First-principles data

A gain peak (mostly the symmetric B-H stretch of BH2 bonded to Si) in the infrared difference spectrum (after less before, reacting groups only, field normal to the surface, 20 cm-1 line width) of the step BH3(g) → BH2* + H* (at an adatom and the nearest rest atom (bare Si and bare Si)) on clean Si(111)-2×2 with adatoms (1.5 nm² per periodic cell) was studied in r²SCAN+rVV10 (remark: not checked against measurements; this method's intensities are noisy on Si and Ge, and weak ones by twofold or more; the product may have lower forms), where its IR intensity gain per cell, expressed as a single line of equal peak height equals 17 km/mol.
Within r²SCAN+rVV10, a gain peak (mostly the antisymmetric stretch of H bonded to Ge and Si) in the infrared difference spectrum (after less before, reacting groups only, field normal to the surface, 20 cm-1 line width) of the step SiH3* → SiH* + H2(g) (at two bonded surface atoms (Ge-SiH3 and Ge-H)) on otherwise H-terminated Ge(110) (1.4 nm² per periodic cell) (remark: not checked against measurements; this method's intensities are noisy on Si and Ge, and weak ones by twofold or more; the product may have lower forms) is found to have an IR intensity gain per cell, expressed as a single line of equal peak height of 29 km/mol.
Within r²SCAN+rVV10, a gain peak (mostly the umbrella of CH3 bonded to Al and Si) in the infrared difference spectrum (after less before, reacting groups only, field normal to the surface, 20 cm-1 line width) of the step SiMe3(NMe2) → SiMe3* + NMe2* on bare AlN(10-10) (0.9 nm² cell) (remark: not checked against measurements; the product may have lower forms) is found to have an IR intensity gain per cell, expressed as a single line of equal peak height of 25 km/mol.
A gain peak (mostly the wag of CH2 bonded to C and Si) in the infrared difference spectrum (after less before, reacting groups only, field normal to the surface, 20 cm-1 line width) of the step O-H* + Si(nPr)Cl3 → O-Si(nPr)Cl2* + HCl on amorphous SiO2 with 4.1 OH per nm² (1.5 nm² cell) was studied in r²SCAN+rVV10 (remark: not checked against measurements; one small patch, and a learned potential made the glass; the product may have lower forms), where its IR intensity gain per cell, expressed as a single line of equal peak height equals 12 km/mol.